Calculated properties

DFT-r2SCAN run on ordered Ta₀.₅Nb₀.₅VNi (space group Amm2, no. 38) finished: volume = 13.8 Å³/atom
DFT-r2SCAN run on Pt₃Sn₂ (space group Pnma, no. 62) finished: volume = 18.7 Å³/atom
r²SCAN+rVV10 run on Mg₃MnTe₄ (space group I4̄2m, no. 121), neutral V_Te, Te-rich finished: formation energy = 3.92 eV
DFT-r2SCAN run on Rb2MgCl4 (space group I4/mmm) finished: shear modulus = 11 GPa, Young's modulus = 29 GPa
DFT-r2SCAN run on K₄UO₅ (space group P1̄, no. 2) finished: capacity on filling it with Li = 56 mAh/g
DFT-r2SCAN run on HfNbGe (space group I4/mmm, no. 139) finished: formation energy = -0.69 eV/atom
r²SCAN+rVV10 run on Cd₈Zn₃TcTe₁₂ (space group P1, no. 1) finished: net magnetic moment = 0.00 μB/atom
the study of a defect (r²SCAN+rVV10, against HSE06's band edges) run on 1T-titanium disulphide (space group P3̄m1, no. 164), Hᵢ finished: defect's formation energy in mid-gap, under the growth that favours it = 0.78 eV